DFT results

RPBE ΔSCF on r2SCAN+rVV10 geometries gives a C atom (bonded to 2 H and 2 C; one of 2 alike) of intact adsorbed BuOH on clean (100)-oriented TiN surface (adsorption density 0.86 nm⁻²) (remark: not checked against measurements; the hole is probably overscreened in this small cell) a core-level C 1s binding-energy shift (relative to C bonded to 2 H and 2 C in gaseous BuOH, a mean over 2 such atoms, after adding the adsorbate-free surface's work function) of -1.38 eV. PBEsol ΔSCF on r2SCAN+rVV10 geometries predicts that a C atom (in C5H8O2; bonded to 3 H and C; one of 2 alike) of reacted acetylacetone (enol) (inserted into a surface Si-Si bond) on Si(100)(2×1) with 0.5 ML OH and 0.5 ML H paired on each dimer, with OH confined to one side of the row (adsorption density 0.85 nm⁻²) (remark: not checked against measurements; the surface is metastable, as it has a lower form; other products may be lower) has a core-level shift of C 1s with respect to the C bonded to 3 H and C in gaseous acetylacetone, averaged over 2 such atoms of -2.03 eV. r2SCAN ΔSCF on r2SCAN+rVV10 geometries gives a C atom (in C2H6N; bonded to 3 H and N; one of 2 alike) of the adsorbed product of the step Ta(NMe2)5 → Ta(NMe2)4* + NMe2* on unpassivated germanium (100) in the p(2×2) tilted-dimer structure (adsorption density 0.78 nm⁻²) (remark: not checked against measurements; the product may have lower forms) a ΔE_B(C 1s) relative to C bonded to 3 H and N in the free Ta(NMe2)5 molecule of -0.29 eV, an initial-state part of the C 1s shift (relative to C bonded to 3 H and N in gaseous Ta(NMe2)5) of 1.25 eV and a final-state (screening) part of the C 1s shift (relative to C bonded to 3 H and N in gaseous Ta(NMe2)5) of -1.54 eV. PBEsol ΔSCF on r2SCAN+rVV10 geometries predicts that a C atom (bonded to 3 H and Al; C-Al 1.98 Å) of intact adsorbed AlMe2(OiPr) on hydroxylated m-ZrO2(-111) slab with 4.5 bridge-bonded OH per nm² of surface (adsorption density 0.75 nm⁻²) (remark: not checked against measurements; a bond of the surface opens) has a core-level C 1s binding-energy shift (relative to C bonded to 3 H and Al in gaseous AlMe2(OiPr), 1.95 Å from its heavy neighbour) of -1.70 eV. r2SCAN ΔSCF on r2SCAN+rVV10 geometries predicts that a C atom (in a molecule with no bond to the surface; bonded to 3 H and C; one of 8 alike) of intact adsorbed Hf(NEt2)4 on hydroxylated α-Al2O3(0001) (15.3 bridging OH/nm²) (adsorption density 0.73 nm⁻²) (remark: not checked against measurements) has a core-level C 1s binding-energy shift (relative to C bonded to 3 H and C in gaseous Hf(NEt2)4) of -0.78 eV, an initial-state part of the C 1s shift (relative to C bonded to 3 H and C in gaseous Hf(NEt2)4) of 0.03 eV and a final-state (screening) part of the C 1s shift (relative to C bonded to 3 H and C in gaseous Hf(NEt2)4) of -0.81 eV. PBEsol ΔSCF on r2SCAN+rVV10 geometries gives a C atom (bonded to 3 H and Ga; one of 2 alike) of intact adsorbed GaMe3 on clean Co(0001) (adsorption density 1.19 nm⁻²) (remark: not checked against measurements; at best metastable, as a reacted form is lower) a ΔBE(C 1s) vs. C bonded to 3 H and Ga in GaMe3(g) (adsorbate-free surface work function added) of -1.65 eV. HSE06 ΔSCF on r2SCAN+rVV10 geometries predicts that a C atom (bonded to 2 H, N and C) of intact adsorbed HNEtMe on amorphous HfO2 with a surface OH density of 6.7 nm⁻² (adsorption density 0.84 nm⁻²) (remark: not checked against measurements; one small patch, and a learned potential made the glass) has a core-level C 1s binding-energy shift (relative to C bonded to 2 H, N and C in gaseous HNEtMe) of -0.62 eV. HSE06 ΔSCF on r2SCAN+rVV10 geometries predicts that a C atom (in C9H17N2O3Zr; bonded to 3 H and N; one of 4 alike) of the adsorbed product of the step O-Zr(C5H5)(NMe2)2* + O3 → O-Zr(NMe2)2(C5H5O3)* (earlier: ZrCp(NMe2)3 binds at O-H and loses NMe2 as HNMe2) on (101) face of alpha-cristobalite SiO2 carrying 4.9 hydroxyls per square nanometre as single silanols (adsorption density 0.61 nm⁻²) (remark: not checked against measurements; the product may have lower forms) has a XPS chemical shift of C 1s relative to carbon bonded to 3 H and N in gaseous cyclopentadienyl tris(dimethylamino)zirconium of 0.04 eV. r2SCAN ΔSCF on r2SCAN+rVV10 geometries gives a C atom (bonded to O and Mo, and to Pt of the surface; one of 3 alike) of intact adsorbed Mo(CO)6 on clean Pt(111) (adsorption density 0.94 nm⁻²) (remark: not checked against measurements; at best metastable, as a reacted form is lower) a C 1s core-level shift (work function of the adsorbate-free surface added) with respect to C bound to O and Mo in gaseous molybdenum hexacarbonyl of -1.67 eV, an initial-state part of the C 1s shift (relative to C bonded to O and Mo in gaseous hexacarbonylmolybdenum, after adding the adsorbate-free surface's work function) of 1.03 eV and a final-state (screening) part of the C 1s shift (relative to C bonded to O and Mo in gaseous hexacarbonylmolybdenum, after adding the adsorbate-free surface's work function) of -2.70 eV. HSE06 ΔSCF on r2SCAN+rVV10 geometries predicts that a C atom (in a molecule with no bond to the surface; bonded to 2 H and 2 C; 2.4 Å above the adsorbate-free surface's top heavy atom) of intact adsorbed Ru(EtCp)2 on amorphous Si3N4 with areal densities of 4.3 × 10¹⁴ NH2/cm² and 4.3 × 10¹⁴ NH/cm² (adsorption density 0.86 nm⁻²) (remark: not checked against measurements; one small patch, and a learned potential made the glass; the surface is metastable, as it has a lower form) has a core-level C 1s binding-energy shift (relative to C bonded to 2 H and 2 C in gaseous Ru(EtCp)2) of -0.90 eV. r2SCAN ΔSCF on r2SCAN+rVV10 geometries gives a C atom (in C5H16NSi, which has no bond to the surface; bonded to 3 H and N; one of 2 alike) of reacted SiMe3(NMe2) (turned into C5H16NSi (with H from the slab, with no bond to the surface)) on GaN(0001) with 0.75 ML OH and 0.25 ML H2O together capping every top Ga atom (adsorption density 0.95 nm⁻²) (remark: not checked against measurements; the slab has an unscreened polarization field; the surface is metastable, as it has a lower form; other products may be lower) a C 1s CLS (reference: C bonded to 3 H and 1 N in gaseous TMSDMA) of 0.47 eV, an initial-state term of the carbon 1s core-level shift (CLS), taking carbon bonded to 3 H and N in an isolated (CH₃)₃SiN(CH₃)₂ molecule as zero of 1.57 eV and a core-hole screening contribution to the C 1s BE shift with respect to C bonded to 3 H and one N in the free Me3SiNMe2 molecule of -1.10 eV. r2SCAN ΔSCF on r2SCAN+rVV10 geometries gives a C atom (in C9H21O3Ti; bonded to 3 H and C; one of 6 alike) of the adsorbed product of the step O-H* + Ti(OiPr)4 → O-Ti(OiPr)3* + iPrOH on hydroxylated wurtzite ZnO(10-10) with 3.0 terminal OH, 3.0 bridging OH and 3.0 H2O per nm² (adsorption density 0.75 nm⁻²) (remark: not checked against measurements; the product may have lower forms) a core-level C 1s binding-energy shift (relative to C bonded to 3 H and C in gaseous Ti(OiPr)4) of -0.55 eV, an initial-state part of the C 1s shift (relative to C bonded to 3 H and C in gaseous Ti(OiPr)4) of 0.09 eV and a final-state (screening) part of the C 1s shift (relative to C bonded to 3 H and C in gaseous Ti(OiPr)4) of -0.64 eV. r2SCAN ΔSCF on r2SCAN+rVV10 geometries predicts that a C atom (bonded to 3 H and N; one of 8 alike) of intact adsorbed Hf(NMe2)4 on clean β-Ga2O3(010) surface (adsorption density 0.73 nm⁻²) (remark: not checked against measurements; the surface is metastable, as it has a lower form; partly dissociated, with a bond stretched by over 18%; a bond of the surface opens) has a carbon 1s core-electron binding-energy shift relative to C bonded to 3 H and N in gaseous Hf(NMe2)4, averaged over 8 such atoms of 0.50 eV, an initial-state C 1s chemical shift relative to C bonded to 3 H and N in gaseous Hf(NMe2)4, averaged over 8 such sites of 1.61 eV and a C 1s core-level shift, final-state (screening) term, referenced to the average over 8 C bound to 3 H and N in gaseous TDMAH of -1.11 eV. r2SCAN ΔSCF on r2SCAN+rVV10 geometries gives a C atom (in C4H11O3Ti; bonded to 3 H and C; one of 2 alike) of the adsorbed product of the step O-Ti(OEt)3* + H2O → O-Ti(OH)(OEt)2* + EtOH (earlier: Ti(OEt)4 monomer binds at O-H and loses OEt as EtOH) on (001)-oriented anatase TiO2 after surface hydroxylation (4.7 × 10¹⁴ terminal OH groups/cm²) (adsorption density 0.78 nm⁻²) (remark: not checked against measurements; the real surface's full reconstruction is left out; the product may have lower forms) a core-level C 1s binding-energy shift (relative to C bonded to 3 H and C in gaseous Ti(OEt)4) of -0.46 eV, an initial-state part of the C 1s shift (relative to C bonded to 3 H and C in gaseous Ti(OEt)4) of 0.40 eV and a final-state (screening) part of the C 1s shift (relative to C bonded to 3 H and C in gaseous Ti(OEt)4) of -0.86 eV. PBEsol ΔSCF on r2SCAN+rVV10 geometries gives a C atom (in a molecule with no bond to the surface; bonded to 2 H and 2 C; one of 2 alike) of intact adsorbed Ru(EtCp)2 on Ru(0001) fully covered with fcc-site H (adsorption density 0.99 nm⁻²) (remark: not checked against measurements) a core-level C 1s binding-energy shift (relative to C bonded to 2 H and 2 C in gaseous Ru(EtCp)2, after adding the adsorbate-free surface's work function) of -0.99 eV. RPBE ΔSCF on r2SCAN+rVV10 geometries predicts that a C atom (in C6H18N3Sn; bonded to 3 H and N; one of 6 alike) of reacted Sn(NMe2)4 (split into C6H18N3Sn (on Cu) and C2H6N (on Cu)) on clean Cu(100) (adsorption density 0.99 nm⁻²) (remark: not checked against measurements; other products may be lower) has a work-function-corrected C 1s binding energy shift (adsorbate-free surface Φ added) from C bonded to 3 H and N in tetrakis(dimethylamido)tin(IV) vapour of -1.14 eV.